Calculated properties

Compound	System	Functional	Remark	Shortest Ta-Ta distance in the cluster [Å]	Shortest adsorbate–N(surface) distance [Å]	Bader net charge on the supported cluster (positive = electron-deficient) [e]	ms of the cluster (Hirshfeld, net) [Bohr magnetons]	Energy to detach the cluster from the support with its shape held frozen (positive if bound) [eV]
2-atom tantalum cluster on the bare (0001) face of β-Si₃N₄	lowest flat-lying form	r²SCAN+rVV10	the surface is metastable, as it has a lower form; the flat form isn't level	2.54	1.94	2.28	0.0	12.01